Q: What does r²SCAN give for Nb3FeN [Cmcm]?
A: The PDOS(EF) of niobium 4d orbitals per eV per atom of Nb is 0.72, the PDOS(EF) of iron 3d orbitals per eV per atom of Fe is 0.85 and the PDOS(EF) of nitrogen 2p orbitals per eV per atom of N is 0.056.

Task: estimate the r²SCAN result for NaAuGe [Imm2].
Answer: PDOS(EF) of gold 5d orbitals per eV per atom of Au 0.094, PDOS(EF) of germanium 4s orbitals per eV per atom of Ge 0.051 and PDOS(EF) of germanium 4p orbitals per eV per atom of Ge 0.52

Task: estimate the r²SCAN result for TmCoGe2 [Cmcm].
Answer: PDOS(EF) of thulium 5d orbitals per eV per atom of Tm 0.41, PDOS(EF) of cobalt 3d orbitals per eV per atom of Co 0.68, PDOS(EF) of germanium 4s orbitals per eV per atom of Ge 0.031 and PDOS(EF) of germanium 4p orbitals per eV per atom of Ge 0.19

Q: What does r²SCAN give for Rh4Si4Sr [#137]?
A: The PDOS(EF) of strontium 4d orbitals per eV per atom of Sr is 0.38, the PDOS(EF) of rhodium 4d orbitals per eV per atom of Rh is 0.49 and the PDOS(EF) of silicon 3p orbitals per eV per atom of Si is 0.29.

Task: estimate the r²SCAN result for Al3EuPd2 [#191].
Answer: PDOS(EF) of europium 5d orbitals per eV per atom of Eu 0.51, PDOS(EF) of europium 4f orbitals per eV per atom of Eu 2.21, PDOS(EF) of palladium 4d orbitals per eV per atom of Pd 0.16 and PDOS(EF) of aluminum 3p orbitals per eV per atom of Al 0.35

Q: What does r²SCAN give for InMoNb2 [#123]?
A: The PDOS(EF) of niobium 4d orbitals per eV per atom of Nb is 1.01, the PDOS(EF) of molybdenum 4d orbitals per eV per atom of Mo is 0.38, the PDOS(EF) of indium 5s orbitals per eV per atom of In is 0.011 and the PDOS(EF) of indium 5p orbitals per eV per atom of In is 0.12.

Task: estimate the r²SCAN result for As4Hf2Ni3PdTi [#6].
Answer: PDOS(EF) of hafnium 5d orbitals per eV per atom of Hf 0.20, PDOS(EF) of titanium 3d orbitals per eV per atom of Ti 0.48, PDOS(EF) of nickel 3d orbitals per eV per atom of Ni 0.17, PDOS(EF) of palladium 4d orbitals per eV per atom of Pd 0.071, PDOS(EF) of arsenic 4s orbitals per eV per atom of As 0.006 and PDOS(EF) of arsenic 4p orbitals per eV per atom of As 0.064

Q: What does r²SCAN give for Pt5Rh2Ti [#55]?
A: The PDOS(EF) of titanium 3d orbitals per eV per atom of Ti is 0.29, the PDOS(EF) of rhodium 4d orbitals per eV per atom of Rh is 1.19 and the PDOS(EF) of platinum 5d orbitals per eV per atom of Pt is 0.82.

Task: estimate the r²SCAN result for Ca3MgAg4 [P4/mmm].
Answer: PDOS(EF) of calcium 3d orbitals per eV per atom of Ca 0.57 and PDOS(EF) of silver 4d orbitals per eV per atom of Ag 0.026

Q: What does r²SCAN give for Au9Ca3Si2 [#58]?
A: The PDOS(EF) of calcium 3d orbitals per eV per atom of Ca is 0.33, the PDOS(EF) of gold 5d orbitals per eV per atom of Au is 0.081 and the PDOS(EF) of silicon 3p orbitals per eV per atom of Si is 0.47.

Task: estimate the r²SCAN result for Ag3Al4SiSr2 [#115].
Answer: PDOS(EF) of strontium 4d orbitals per eV per atom of Sr 0.50, PDOS(EF) of silver 4d orbitals per eV per atom of Ag 0.067, PDOS(EF) of aluminum 3p orbitals per eV per atom of Al 0.50 and PDOS(EF) of silicon 3p orbitals per eV per atom of Si 0.27

Q: What does r²SCAN give for Ge7InZr4 [#119]?
A: The PDOS(EF) of zirconium 4d orbitals per eV per atom of Zr is 0.41, the PDOS(EF) of indium 5s orbitals per eV per atom of In is 0.009, the PDOS(EF) of indium 5p orbitals per eV per atom of In is 0.12, the PDOS(EF) of germanium 4s orbitals per eV per atom of Ge is 0.020 and the PDOS(EF) of germanium 4p orbitals per eV per atom of Ge is 0.11.

Q: What does r²SCAN give for Rh2SiZn [#225]?
A: The PDOS(EF) of rhodium 4d orbitals per eV per atom of Rh is 0.42, the PDOS(EF) of zinc 3d orbitals per eV per atom of Zn is 0.006 and the PDOS(EF) of silicon 3p orbitals per eV per atom of Si is 0.26.

Q: What does r2SCAN+rVV10 give for Cr2Te4Ti [#12]?
A: The PDOS(EF) of chromium 3d orbitals per eV per atom of Cr is 0.13, the PDOS(EF) of titanium 3d orbitals per eV per atom of Ti is 0.50, the PDOS(EF) of tellurium 5s orbitals per eV per atom of Te is 0.008 and the PDOS(EF) of tellurium 5p orbitals per eV per atom of Te is 0.093.

Task: estimate the r²SCAN result for C4NiTi6 [#63].
Answer: PDOS(EF) of titanium 3d orbitals per eV per atom of Ti 0.41, PDOS(EF) of nickel 3d orbitals per eV per atom of Ni 0.34 and PDOS(EF) of carbon 2p orbitals per eV per atom of C 0.061

Q: What does r2SCAN+rVV10 give for CaLaSe4Sr2 [#10]?
A: The PDOS(EF) of strontium 4d orbitals per eV per atom of Sr is 0.31, the PDOS(EF) of calcium 3d orbitals per eV per atom of Ca is 0.21, the PDOS(EF) of lanthanum 5d orbitals per eV per atom of La is 0.92, the PDOS(EF) of lanthanum 4f orbitals per eV per atom of La is 0.12 and the PDOS(EF) of selenium 4p orbitals per eV per atom of Se is 0.033.

Q: What does r²SCAN give for AsHfSbTi [#187]?
A: The PDOS(EF) of hafnium 5d orbitals per eV per atom of Hf is 0.40, the PDOS(EF) of titanium 3d orbitals per eV per atom of Ti is 0.85, the PDOS(EF) of antimony 5s orbitals per eV per atom of Sb is 0.005, the PDOS(EF) of antimony 5p orbitals per eV per atom of Sb is 0.039, the PDOS(EF) of arsenic 4s orbitals per eV per atom of As is 0.001 and the PDOS(EF) of arsenic 4p orbitals per eV per atom of As is 0.024.

Task: estimate the r²SCAN result for Fe4Si4Y3 [#217].
Answer: PDOS(EF) of yttrium 4d orbitals per eV per atom of Y 0.42, PDOS(EF) of iron 3d orbitals per eV per atom of Fe 1.22 and PDOS(EF) of silicon 3p orbitals per eV per atom of Si 0.21

Q: What does r²SCAN give for Co3MnPt4 [#51]?
A: The PDOS(EF) of manganese 3d orbitals per eV per atom of Mn is 0.33, the PDOS(EF) of cobalt 3d orbitals per eV per atom of Co is 0.65 and the PDOS(EF) of platinum 5d orbitals per eV per atom of Pt is 0.30.

Q: What does r²SCAN give for LiPdIn2 [Fm-3m]?
A: The PDOS(EF) of palladium 4d orbitals per eV per atom of Pd is 0.15, the PDOS(EF) of indium 5s orbitals per eV per atom of In is 0.084 and the PDOS(EF) of indium 5p orbitals per eV per atom of In is 0.30.

Q: What does r²SCAN give for C3Cr2V4Zn3 [#15]?
A: The PDOS(EF) of vanadium 3d orbitals per eV per atom of V is 0.57, the PDOS(EF) of chromium 3d orbitals per eV per atom of Cr is 0.59, the PDOS(EF) of zinc 3d orbitals per eV per atom of Zn is 0.009 and the PDOS(EF) of carbon 2p orbitals per eV per atom of C is 0.044.

Q: What does r²SCAN give for NbV6Mo [Amm2]?
A: The PDOS(EF) of niobium 4d orbitals per eV per atom of Nb is 0.69, the PDOS(EF) of vanadium 3d orbitals per eV per atom of V is 1.33 and the PDOS(EF) of molybdenum 4d orbitals per eV per atom of Mo is 0.42.

Q: What does r²SCAN give for Cr2GeN [#166]?
A: The PDOS(EF) of chromium 3d orbitals per eV per atom of Cr is 0.75, the PDOS(EF) of germanium 4s orbitals per eV per atom of Ge is 0.046, the PDOS(EF) of germanium 4p orbitals per eV per atom of Ge is 0.22 and the PDOS(EF) of nitrogen 2p orbitals per eV per atom of N is 0.097.

Q: What does r²SCAN give for Bi6Ti6Zr [#191]?
A: The PDOS(EF) of zirconium 4d orbitals per eV per atom of Zr is 0.48, the PDOS(EF) of titanium 3d orbitals per eV per atom of Ti is 0.71, the PDOS(EF) of bismuth 6s orbitals per eV per atom of Bi is 0.017 and the PDOS(EF) of bismuth 6p orbitals per eV per atom of Bi is 0.12.